formula	space group	expt.	functional	result
Mg5CaSe6	C2/m	-	DFT-PBEsol	directional harmonic mean hole mass ⟨1/mh*⟩⁻¹ 0.356 m₀; Hill-averaged shear modulus GH 40.46 GPa; E_VRH 99.65 GPa; Poisson's ratio (Voigt–Reuss–Hill average) 0.232; aggregate compressional wave velocity VP 5.269 km/s
AlInMg	Imma	-	HISS	volume 22.2 Å^3/atom
Ar	Pm-3n	Ar (solid): band gap = 14.15 eV (20 K, from exciton series limit, vacuum ultraviolet reflectance)	DFT (LDA)	theoretical electronic band gap 8.04 eV
MgCa2Te3	P-3m1	-	WC	directional harmonic mean hole mass ⟨1/mh*⟩⁻¹ 0.333 m₀